Simulation summary

| Formula | Symmetry | Functional | Result |
|---|---|---|---|
| As1 Rh4 Sn3 | #6 | DFT (r2SCAN) | unscreened free-carrier plasma energy ħω_p 4.03 eV; minimum unscreened plasma energy over polarizations 2.38 eV; lowest bulk plasmon energy 17.02 eV; percentage of solar radiation absorbed by an opaque slab 47 %; T_lum (film thickness 10 nm) 26 %; spectral width of the hyperbolic regime 0.00 eV |
| Eu3 Ge5 | #63 | DFT (r2SCAN) | plasma frequency ωp 1.85 eV; rms Fermi velocity ⟨v_F²⟩^(1/2) 2.37 ×10⁵ m/s; ρλ 37.7 ×10⁻¹⁶ Ω m²; minimum unscreened plasma frequency 1.63 eV; maximum Drude plasma frequency 2.04 eV; resistivity–mean free path product along the best axis 31.9 ×10⁻¹⁶ Ω m² |
| C₄H₁₄N₂O₁₁S₂U | #15 | r²SCAN+rVV10 | electron DOS mass mde 42 m₀; effective density of states in the conduction band at room temperature 6.8e+21 per cm³; energy of the next conduction band above the lowest one 0.00 eV; hole mass 13 m₀; hole DOS mass mdh 11 m₀; effective density of states in the valence band at room temperature 8.9e+20 per cm³ |
| TiTaNb6 | Amm2 | DFT (r2SCAN) | plasma frequency ωp 5.90 eV; rms Fermi velocity ⟨v_F²⟩^(1/2) 4.17 ×10⁵ m/s; ρλ 6.50 ×10⁻¹⁶ Ω m²; minimum unscreened plasma frequency 5.32 eV; maximum Drude plasma frequency 6.72 eV; resistivity–mean free path product along the best axis 5.00 ×10⁻¹⁶ Ω m² |
| C₈H₈ClIO | #14 | r²SCAN+rVV10 | ΔEf -0.15 eV atom⁻¹ |
| Nb1 Pt1 Rh1 Ta1 | #47 | DFT (r2SCAN) | volume per atom 15.9 Å^3/atom |
| F5 Na1 Np1 | #15 | DFT (r2SCAN) | μ_Np 2.53 μB |
| WSb2O6 | P-1 | DFT (r2SCAN) | pressure derivative of the band gap -76.9 meV/GPa; computed volume deformation potential of the band gap aV 4.15 eV; computed aV (lowest direct gap) 4.12 eV; K 54.0 GPa |